DFT results

r2SCAN+D3(BJ)-ATM run on Sb2O5 (C2/c) finished: calculated minimum direct energy gap = 1.455 eV
HSE06 run on vacancy-ordered double perovskite cesium titanium(IV) bromide, same cell size and shape as Cs₂ZrBr₆ finished: calculated minimum direct energy gap = 2.906 eV
TASK run on Be₂MgSe₃ (Cc), same cell size and shape as MgBe₂S₃ finished: calculated minimum direct energy gap = 3.952 eV
HSE06 run on ZnHg₄S₄Te (Imm2) finished: calculated minimum direct energy gap = 0.170 eV
LDA run on BiTeF (P6₃mc), +2% equibiaxial strain in (0001) finished: calculated minimum direct energy gap = 1.298 eV
LDA run on Hg₂CdMgSe₄ (I4̄2m) (remark: doubtful: the gap is so narrow that the bands may be crossed or inverted) finished: calculated minimum direct energy gap = 0.061 eV
optB88-vdW run on ordered Cd₀.₇₅Zn₀.₂₅Se (R3m), at a pressure of 4 GPa finished: calculated minimum direct energy gap = 0.586 eV
HSE06 run on Ag2CdSiSe4 (I-42m) finished: calculated minimum direct energy gap = 1.429 eV, harmonic mean of the directional hole effective masses = 0.730 m_e